Q: What does PBEsol ΔSCF on r2SCAN+rVV10 geometries give for a Ga atom (in C2H4Ga; bonded to 2 C, and to 2 O of the surface) of the adsorbed product of the step O-GaEt2* → O-Ga(CH2CH2)* + C2H6 (earlier: GaEt3 binds at O-H and loses Et as C2H6) on hydroxylated α-cristobalite SiO2(101) (single silanols, 4.9 OH/nm²) (surface concentration Γ = 0.61 nm⁻²) (remark: its lab check passed, but had no case like this; its calibration, in a metal, may not carry over; the product may have lower forms)?
A: The Ga 2p3/2 binding energy (referenced to the vacuum level of the adsorbate-free surface, calibrated to one measured line) is 1123.01 eV.

Q: What does RPBE//rev-vdW-DF2 give for the reaction Ir(MeCp)(cod)* + O* → Ir(cyclo[CCH2CH2CHCHCH2CH2CH])(MeCp)* + OH* on Ir(211) precovered with 7.7 O per nm² (1.82 nm² cell, cod: 1,5-cyclooctadiene) (remark: it binds differently on the clean surface; the clean surface's cell may differ in width)?
A: The coverage-induced shift of the transition-state energy from its clean-surface value, both relative to the gas phase is 1.42 eV.

Q: What does PBEsol ΔSCF on r2SCAN+rVV10 geometries give for a C atom (in C11H24N3Zr; bonded to H, 2 C and Zr) of reacted ZrCp(NMe2)3 (turned into C11H24N3Zr (with H from the slab, on Hf and O)) on (001)-oriented monoclinic HfO2 after surface hydroxylation (7.6 × 10¹⁴ OH/cm² in bridging sites) (surface concentration Γ = 0.95 nm⁻²) (remark: its lab check passed, but had no case like this; other products may be lower)?
A: The C 1s binding energy (referenced to the vacuum level of the adsorbate-free surface, calibrated to one measured line) is 288.62 eV.

Q: What does LAK on r2SCAN geometries give for a Zn atom (bonded to 3 O; to 4 O without the defect; 2.16 Å from the defect) at an O vacancy with one H 4.0 Å away (charge -1; as H on metal; the missing O was bonded to 1 In, 1 Ga and 1 Zn; the metals nearest to the vacant site are Ga at 1.4 Å, In at 1.7 Å, Zn at 2.2 Å, Zn at 3.3 Å and In at 3.5 Å) in amorphous InGaZnO4 (remark: such values missed their lab check; a learned potential made the glass; metals trap two of the electrons, and in HSE06 such forms are almost never as stable as charge +1)?
A: The C_Q (e²qQ/h) of ⁶⁷Zn is 50.9 MHz.

Q: What does DFT-r2SCAN give for an O atom (bonded to 1 In and 3 Zn; 2.51 Å from the defect) at an O vacancy holding two H (charge 0; as two H on metals; the missing O was bonded to 2 In and 1 Zn; nearest metals Zn at 2.0 Å, In at 2.2 Å, In at 2.5 Å, Zn at 2.7 Å and In at 3.5 Å) in amorphous indium zinc oxide with an atomic In:Zn ratio of 5:1 (remark: not checked against measurements; a learned potential made the glass; includes a lasting rearrangement of the glass; with the core hole its sign may differ)?
A: The ΔEB(O 1s, initial state) with respect to the pristine-film O average is 0.26 eV and the O 1s binding energy shift in the initial-state approximation, relative to the same atom without the defect is 0.02 eV.

Task: estimate the r2SCAN+rVV10 result for one H2 molecule in vitreous MgAl2O4 (at one cell's bottleneck, in a ring of 4 Al, 1 Mg and 5 O atoms, centred 1.55 Å from the nearest atom of the undisturbed glass, closest contact H to O 1.89 Å) (remark: a learned potential made the glass).
Answer: hopping distance for the barrier crossing 5.4 angstrom, largest shift in position of a glass atom from before to after the hop 0.2 angstrom, energy barrier for that single jump from its higher-energy side at coarser settings 0.73 eV and single-hop migration barrier from the deeper site (coarser settings) 1.88 eV

Q: What does harmonic transition-state theory on optB88-vdW//rev-vdW-DF2 give for the reaction CCC* → C2* + C* on Al-terminated D023-ZrAl3(110) (remark: the same calculation in rev-vdW-DF2 missed its lab check on barriers; the surface itself rearranges)?
A: The log10(k1/s⁻¹), forward step, T = 200 °C is -8.8, the log10(k1/s⁻¹), forward step, T = 300 °C is -5.0, the log10(k1/s⁻¹), forward step, T = 400 °C is -2.2 and the 300 °C reverse rate constant per site at unit coverages, log10(k/s⁻¹) is 5.9.

Task: estimate the r2SCAN+rVV10 result for the reaction In(CH3)2* + H* → InCH3* + CH4(g) (elimination from an adsorbed fragment; the group's CH3 leaves with the other site's H) at two bonded surface atoms (Ga-H and N-In(CH3)2) on otherwise bare GaN(10-10) (1.32 nm² surface cell) (remark: not checked against measurements; the surface rearranged as it relaxed).
Answer: reaction energy ΔEr to the isolated products 0.56 eV, ΔEr to the adsorbed product state, prior to desorption 0.27 eV and E_des (product) 0.29 eV

Q: What does rev-vdW-DF2 give for an ordered monolayer of the alkene C13H24 (Si-H* + R-CH=CH2 → Si-CH2CH2R*, R = undec-10-enyl) on (111)-oriented silicon passivated with one hydrogen atom on each topmost atom (5.21 × 10¹⁴ molecules/cm², 2 per cell) (remark: not checked against measurements)?
A: The reaction energy per molecule relative to the uncoated surface and gas-phase molecules (negative = favorable) is -1.55 eV and the monolayer formation energy per unit area from the uncoated surface and the gas (negative if favourable) is -8.1 eV/nm².

Task: estimate the DFT-r2SCAN result for PtAl2 (No. 225) (C1 fluorite lattice, fully relaxed shear along [110] on the (001) plane).
Answer: Cauchy shear stress τ under 1.4% shear deformation 0.71 GPa, Cauchy shear stress τ under 3.5% shear deformation 1.69 GPa and Cauchy shear stress τ under 7% shear deformation 3.46 GPa

Q: What does DFT-PBEsol give for an ordered substitutional alloy with Os occupying 1/16 of the Ru sites in Ru (No. 194) (Ru15Os (P-6m2), uncharged cell, stretched in the [0001] direction with all other strains free to relax) (remark: not checked against measurements; earlier instabilities weren't tested; the pure host has one before its peak)?
A: The theoretical tensile strength, taken at the first true-stress peak is 47.0 GPa and the critical engineering strain εc at peak tensile stress is 10.6 %.

Q: What does ωB97M-V/SMD//B3LYP-D4 give for the first transition state in the aqueous cleavage of the Si-O bond of Si(OH)2-O in the ring Si(OH)2O(SiH2O)4 (a cluster model of SiO2) by H2PO4⁻ (3 further explicit waters, etchant at 1 mol/L, associative path; at this point: Si-O forms)?
A: The WBI of the Si–O bond to the leaving group is 0.68, the IAO atomic charge at the Si centre is 1.89 e, the leaving O atom charge (IAO) is -1.01 e and the Si-O WBO (bond being formed) is 0.21.

Task: estimate the harmonic transition-state theory on r2SCAN+rVV10//rev-vdW-DF2 result for the reaction MoP(PF3)2* → MoP(PF3)* + PF3* on Mo/N-terminated β-Mo2N(001) (remark: the same calculation in rev-vdW-DF2 missed its lab check on barriers; the barrier may be too low, as DFT didn't follow the whole path).
Answer: log10(k1/s⁻¹), forward step, T = 200 °C -0.8, log10(k1/s⁻¹), forward step, T = 300 °C 1.6, log10(k1/s⁻¹), forward step, T = 400 °C 3.4 and 300 °C reverse rate constant per site at unit coverages, log10(k/s⁻¹) 0.9

Q: What does DFT-r2SCAN give for Mg on Si's site next to Mg on Si's site in 4H-SiC (P63mc) (on the hexagonal site of Si and the quasi-cubic site of Si, net spin 2 μB at charge 0 and 3 μB at charge -1, in a metastable form at charge 0) (remark: may be a broken-symmetry spin state; the spin is unsure; such energies were too low in their lab check)?
A: The vertical emission energy for radiative capture of an electron by the defect in charge state 0 is 1.99 eV, the optical ionization energy (vertical) for electron detrapping from charge -1 is 2.41 eV, the vertical emission energy for radiative hole capture at charge state -1 is 0.19 eV and the vertical photoionization energy for hole emission from charge state 0 is 0.62 eV.

Task: estimate the LAK on r2SCAN geometries result for an In atom (bonded to 6 O; 3.75 Å from the defect) at interstitial H (charge -1; as H on metal; nearest metals In at 1.9 Å, In at 2.7 Å, In at 2.9 Å, In at 3.1 Å and In at 3.2 Å) in amorphous In2O3 (remark: such values missed their lab check, which had only other elements; a learned potential made the glass; usually not the lowest form at this charge).
Answer: indium-115 quadrupolar coupling C_Q 125 MHz

Q: What does DFT-r2SCAN give for an O atom (bonded to 1 In and 2 Ga; 2.75 Å from the defect) at interstitial H (charge +1; as a hydroxyl; nearest metals Ga at 2.4 Å, In at 2.6 Å, In at 2.7 Å, In at 3.0 Å and Ga at 3.1 Å) in amorphous indium gallium oxide with an atomic In:Ga ratio of 1:2 (remark: not checked against measurements; a learned potential made the glass; without the cell's charged background, about 0.2 eV higher per unit of positive charge; with the core hole its sign may differ)?
A: The ΔEB(O 1s, initial state) with respect to the pristine-film O average is 0.77 eV and the O 1s binding energy shift in the initial-state approximation, relative to the same atom without the defect is 0.18 eV.